Li$_4$ZnN$_2$ (space group #166), neutral oxygen at an interstitial site ($\mathrm{O_{i}}$), 28 atoms per supercell, pure elements as reference by MS1 (remark: doubtful: it includes the strain energy of another functional's geometry) => defect formation energy -0.91 eV
V$_2$MoCr (space group #123), neutral vanadium on the molybdenum site, 32 atoms per supercell, pure elements as reference by PET-OMat-S (machine-learned potential) => defect formation energy 0.09 eV
Zr$_2$Nb (space group #129), neutral niobium vacancy ($\mathrm{V_{Nb}}$), 24-atom supercell, Nb-rich conditions by PBEsol => defect formation energy 2.10 eV
rocksalt KH, neutral hydrogen vacancy ($\mathrm{V_{H}}$), 32-atom supercell, H-rich conditions by LDA (remark: doubtful: it includes the strain energy of another functional's geometry) => defect formation energy 1.14 eV
MnCr$_2$S$_4$ (space group #2), neutral native manganese interstitial ($\mathrm{Mn_{i}}$), 28 atoms per supercell, pure elements as reference by r2SCAN (remark: doubtful: it includes the strain energy of another functional's geometry) => defect formation energy 0.96 eV
Ti$_3$Si (space group #223), neutral silicon vacancy ($\mathrm{V_{Si}}$), 32-atom supercell, Si-rich conditions by r2SCAN => defect formation energy 4.45 eV
Zn$_4$HfSnO$_8$ (space group #10), neutral hydrogen at an interstitial site ($\mathrm{H_{i}}$), 28 atoms per supercell, pure elements as reference by r²SCAN+rVV10 => defect formation energy 0.80 eV
RbAgSiF$_6$ (space group #149), neutral native rubidium interstitial ($\mathrm{Rb_{i}}$), 27 atoms per supercell, pure elements as reference by PBEsol => defect formation energy -0.49 eV
BaAg$_2$Al$_2$ (space group #129), neutral oxygen at an interstitial site ($\mathrm{O_{i}}$), 30 atoms per supercell, pure elements as reference by OFR2 (remark: doubtful: it includes the strain energy of another functional's geometry) => defect formation energy -4.07 eV
In$_3$GaPAs$_3$ (space group #1), neutral arsenic vacancy ($\mathrm{V_{As}}$) (next to 4 In), 32 atoms per supercell, pure elements as reference by MACE-MPA-0+D3(BJ) (machine-learned potential) => defect formation energy 1.51 eV
K$_2$FeO$_6$I (space group #225), neutral iron on the iodine site ($\mathrm{Fe_{I}}$), 40 atoms per supercell, pure elements as reference by rMS-RPBEl (remark: not the ground state; doubtful: it includes the strain energy of another functional's geometry) => defect formation energy -0.58 eV
Ti$_3$Ag$_3$S$_8$ (space group #166), neutral sulfur vacancy ($\mathrm{V_{S}}$) (next to 1 Ag and 3 Ti), 28 atoms per supercell, pure elements as reference by PBEsol => defect formation energy 2.84 eV
AlSeAt (space group #12), neutral aluminum on the selenium site ($\mathrm{Al_{Se}}$), 36 atoms per supercell, pure elements as reference by rVV10 => defect formation energy 3.64 eV
Co$_3$Ni$_3$Si$_4$ (space group #25), neutral silicon vacancy ($\mathrm{V_{Si}}$) (site 2 of 4), 30 atoms per supercell, pure elements as reference by HSE06 (remark: doubtful: it includes the strain energy of another functional's geometry) => defect formation energy 1.72 eV
Bi4As2S3 (space group P-3m1), neutral S vacancy (3-fold site), 36-atom cell, from the pure elements by rVV10 => defect formation energy 1.58 eV
MgZn$_5$SSe$_5$ (space group #8), neutral selenium vacancy ($\mathrm{V_{Se}}$) (site 5 of 5), 36 atoms per supercell, pure elements as reference by HSE06 => defect formation energy 3.96 eV
TiNb (space group #139), neutral titanium on the niobium site ($\mathrm{Ti_{Nb}}$) (site 2 of 2), 32-atom supercell, Ti-rich conditions by HSE06 (remark: doubtful: it includes the strain energy of another functional's geometry) => defect formation energy 0.02 eV
MgRuAs (space group #62), neutral oxygen at an interstitial site ($\mathrm{O_{i}}$), 24 atoms per supercell, pure elements as reference by r²SCAN+D3(BJ)-ATM => defect formation energy -1.76 eV
ordered Ge$_{0.75}$Si$_{0.25}$C (space group #187), neutral silicon vacancy ($\mathrm{V_{Si}}$), 32 atoms per supercell, pure elements as reference by optB88-vdW (remark: doubtful: it includes the strain energy of another functional's geometry) => defect formation energy 7.63 eV
Ba4In2O (space group P21/m), neutral O vacancy, 28-atom cell, from the pure elements by PBEsol => defect formation energy 5.34 eV
InB$_5$P$_3$As$_3$ (space group #8), neutral boron vacancy ($\mathrm{V_{B}}$) (site 2 of 5), 36 atoms per supercell, pure elements as reference by PET-MAD-S 1.6 (machine-learned potential) => defect formation energy 0.86 eV
SrAcFeO$_4$ (space group #107), neutral iron vacancy ($\mathrm{V_{Fe}}$), 35 atoms per supercell, pure elements as reference by BEEF-vdW (remark: doubtful: it includes the strain energy of another functional's geometry) => defect formation energy 1.76 eV
ordered In$_{0.25}$Ga$_{0.75}$Se (space group #25), neutral indium vacancy ($\mathrm{V_{In}}$), 32 atoms per supercell, pure elements as reference by r²SCAN+D3(BJ) (remark: doubtful: it includes the strain energy of another functional's geometry) => defect formation energy 2.53 eV
Hf4Nb2Al3C3 (space group C2/c), neutral C vacancy (site 2 of 2), 24-atom cell, from the pure elements by PBEsol => defect formation energy 3.36 eV
Ca$_4$IrCu (space group #15), neutral calcium on the copper site ($\mathrm{Ca_{Cu}}$), 24 atoms per supercell, pure elements as reference by r2SCAN => defect formation energy 1.71 eV
In$_4$GaAsSb$_4$ (space group #160), neutral antimony vacancy ($\mathrm{V_{Sb}}$) (site 2 of 4), 30 atoms per supercell, pure elements as reference by PET-MAD-S 1.6 (machine-learned potential) => defect formation energy 2.46 eV
SrHOI (space group #186), neutral native oxygen interstitial ($\mathrm{O_{i}}$), 32 atoms per supercell, pure elements as reference by r²SCAN+rVV10 => defect formation energy 0.28 eV
BaCu$_4$Se$_3$ (space group #63), neutral selenium vacancy ($\mathrm{V_{Se}}$) (3-fold site), 32 atoms per supercell, pure elements as reference by optB88-vdW (remark: doubtful: it includes the strain energy of another functional's geometry) => defect formation energy 2.07 eV
HgZnTe2 (space group Pna21), neutral Zn-on-Hg antisite, 32-atom cell, from the pure elements by LDA (remark: doubtful: it includes the strain energy of another functional's geometry) => defect formation energy -0.05 eV
Ca$_4$Al$_3$Si (space group #25), neutral native aluminum interstitial ($\mathrm{Al_{i}}$), 32 atoms per supercell, pure elements as reference by LDA (remark: doubtful: it includes the strain energy of another functional's geometry) => defect formation energy 0.22 eV
Pb$_7$Se$_5$Te$_2$ (space group #12), neutral lead vacancy ($\mathrm{V_{Pb}}$) (site 4 of 4), 42 atoms per supercell, pure elements as reference by HSE06 (remark: doubtful: it includes the strain energy of another functional's geometry) => defect formation energy 2.44 eV
Y$_8$ZnP$_3$Te$_4$ (space group #166), neutral yttrium vacancy ($\mathrm{V_{Y}}$) (next to 3 P and 3 Te), 32 atoms per supercell, pure elements as reference by PET-MAD-S 1.6 (machine-learned potential) => defect formation energy 3.16 eV